AlN(10-10) deposited on hexagonal Co(10-11)
functional: r2SCAN+rVV10
remark: this method missed its lab check
film ε_∞,zz (z along the surface normal): 4.20

a-Si3N4 deposited on Si(001), slab 3 of 3
functional: r2SCAN+rVV10
remark: not checked against measurements
film ε_∞,zz (z along the surface normal): 3.79

trigonal SiO2(01-11) deposited on Ta(100)
functional: r2SCAN+rVV10
remark: carriers leaked into the film; this method missed its lab check
film ε_∞,zz (z along the surface normal): 2.46

BeO(11-20) deposited on Mo(100)
functional: r2SCAN+rVV10
remark: this method missed its lab check
film ε_∞,zz (z along the surface normal): 2.95

Y2SiO5(11-1) deposited on Rh(111)
functional: r2SCAN+rVV10
remark: this method missed its lab check
film ε_∞,zz (z along the surface normal): 3.34

tetragonal BaTiO3(110) (distorted by relaxation) deposited on IrO2(100)
functional: r2SCAN+rVV10
remark: this method missed its lab check
film ε_∞,zz (z along the surface normal): 5.63

triclinic HfZrO4(001) deposited on Nb(100)
functional: r2SCAN+rVV10
remark: this method missed its lab check
film ε_∞,zz (z along the surface normal): 4.52

MgAl2O4(110) deposited on Nb(110)
functional: r2SCAN+rVV10
remark: this method missed its lab check
film ε_∞,zz (z along the surface normal): 2.94

HfO2(011) (Pbca) deposited on 1L WSe2
functional: r2SCAN+rVV10
remark: this method missed its lab check
film ε_∞,zz (z along the surface normal): 4.80

cubic HfO2(111) (distorted by relaxation) deposited on Mo2N(001)
functional: r2SCAN+rVV10
remark: this method missed its lab check
film ε_∞,zz (z along the surface normal): 4.87

P42/mnm MgF2(100) on P42/mnm IrO2(100)
functional: r2SCAN+rVV10
remark: this method missed its lab check
film ε_∞,zz (z along the surface normal): 1.96

tetragonal BaTiO3(210) (distorted by relaxation) deposited on RuAl(110)
functional: r2SCAN+rVV10
remark: this method missed its lab check
film ε_∞,zz (z along the surface normal): 5.62

trigonal GeO2(10-10) deposited on 1L WSe2
functional: r2SCAN+rVV10
remark: this method missed its lab check
film ε_∞,zz (z along the surface normal): 2.99

Pmc21 AlGaN2(010) on Fm-3m TiN(100)
functional: r2SCAN+rVV10
remark: this method missed its lab check
film ε_∞,zz (z along the surface normal): 4.76

Cmc21 Si2N2O(100) on monolayer MoS2
functional: r2SCAN+rVV10
remark: carriers leaked into the film; this method missed its lab check
film ε_∞,zz (z along the surface normal): 3.03

Fd-3m C(110) on Pm-3m NiAl(110)
functional: r2SCAN+rVV10
remark: this method missed its lab check
film ε_∞,zz (z along the surface normal): 5.88

Cmc21 Si2N2O(110) on Pnma NiSi(001)
functional: r2SCAN+rVV10
remark: this method missed its lab check
film ε_∞,zz (z along the surface normal): 3.20

Pmc21 AlGaN2(010) on Fm-3m TiC(100)
functional: r2SCAN+rVV10
remark: this method missed its lab check
film ε_∞,zz (z along the surface normal): 4.75

P-3m1 La2O3(0001) on Fm-3m Al(100)
functional: r2SCAN+rVV10
remark: this method missed its lab check
film ε_∞,zz (z along the surface normal): 4.42

YOF(0001) deposited on graphene
functional: r2SCAN+rVV10
remark: this method missed its lab check
film ε_∞,zz (z along the surface normal): 3.11

BaZrO3(100) deposited on Mo2N(001)
functional: r2SCAN+rVV10
remark: carriers leaked into the film; this method missed its lab check
film ε_∞,zz (z along the surface normal): 4.51

monoclinic Al2O3(100) deposited on IrO2(101)
functional: r2SCAN+rVV10
remark: this method missed its lab check
film ε_∞,zz (z along the surface normal): 3.02

SiC2N4(100) (distorted by relaxation) deposited on phosphorene
functional: r2SCAN+rVV10
remark: this method missed its lab check
film ε_∞,zz (z along the surface normal): 2.43

BiOCl(001) deposited on Ta(110)
functional: r2SCAN+rVV10
remark: this method missed its lab check
film ε_∞,zz (z along the surface normal): 4.76

YScO3(110) deposited on Ru(10-11)
functional: r2SCAN+rVV10
remark: this method missed its lab check
film ε_∞,zz (z along the surface normal): 4.36

c-BN(110) deposited on Ni(110)
functional: r2SCAN+rVV10
remark: this method missed its lab check
film ε_∞,zz (z along the surface normal): 4.48

TiO2(101) (P42/mnm) deposited on Pd(111)
functional: r2SCAN+rVV10
remark: carriers leaked into the film; this method missed its lab check
film ε_∞,zz (z along the surface normal): 7.48

P3221 SiO2(10-10) on Im-3m Mo(110)
functional: r2SCAN+rVV10
remark: this method missed its lab check
film ε_∞,zz (z along the surface normal): 2.43

rhombohedral Ga2O3(0001) deposited on graphene
functional: r2SCAN+rVV10
remark: this method missed its lab check
film ε_∞,zz (z along the surface normal): 3.94

rhombohedral Al2O3(01-12) deposited on cubic TaN(100)
functional: r2SCAN+rVV10
remark: this method missed its lab check
film ε_∞,zz (z along the surface normal): 3.11

a-SiO2 deposited on Ge(001), slab 2 of 3
functional: r2SCAN+rVV10
remark: not checked against measurements
film ε_∞,zz (z along the surface normal): 2.14

LaOBr(001) deposited on WSi2(101)
functional: r2SCAN+rVV10
remark: this method missed its lab check
film ε_∞,zz (z along the surface normal): 4.27